clean InAs(001)(2×4)-β2, reaction Ga(CH3)3(g) → Ga(CH3)2* + CH3* (dissociative adsorption; Ga(CH3)2 goes to the As atom and CH3 to the In atom) at a threefold atom at the trench's edge and the dimer atom that it bears (bare In and bare As), 2.96 nm² simulation cell by HSE06-D3(BJ)//r2SCAN+rVV10 (remark: not checked against measurements) → E_ads before reaction (negative = bound) -0.92 eV, reaction energy relative to the separated reactants -1.38 eV